Calculated properties

When L12 NbRu₃(111) (6.7 Å slab) is calculated with MACE-MPA-0 (machine-learned potential), the surface energy σ is 2.29 J/m^2. When orthorhombic PbFe₂S₃ (space group #63) is calculated with SevenNet-0 (machine-learned potential) (remark: doubtful: it relaxed to a cell whose proportions differ from the given one's by over 8%), the bulk modulus K is 21 GPa. When a neutral C interstitial defect in cubic LaB₆ (lanthanum hexaboride) (space group #221) (La-rich environment, 28 atoms per supercell) is calculated with PBE (remark: doubtful: it includes the strain energy of another functional's geometry), the ΔEf is 4.62 eV. When the (10-10) surface of NiAs-type MgTe (space group P63/mmc) (14.7 Å film) is calculated with AM05, the electron affinity is 4.30 eV. We ran r2SCAN on a neutral Ta vacancy (site 1 of 2) in 6R-TaS2 (space group R3m) (24-atom cell, S-rich) (remark: doubtful: it includes the strain energy of another functional's geometry) and found that its ΔEf is 1.22 eV. We ran r2SCAN+D3(BJ) on orthorhombic SnPbGe₂(100) (space group #31) (4.4 Å slab) (remark: doubtful: it includes the strain energy of another functional's geometry) and found that its surface energy σ is 0.68 J/m^2. When monoclinic MoRuCoPtSi₈ (space group #10) is calculated with r2SCAN (remark: doubtful: it includes the strain energy of another functional's geometry), the ΔE_mix vs. P2/m Ru₂CoPtSi₈ and P2/m Mo₂CoPtSi₈ is 32.21 meV per atom. When a neutral Te vacancy defect in monoclinic Cu₃TeS₃Cl (space group #8) (32-atom supercell at +0.5% (11-20) epitaxial strain) is calculated with PBE, the average nearest-neighbor outward relaxation at the defect site is -0.181 Å and the maximum host-atom displacement Δr_max is 0.429 Å.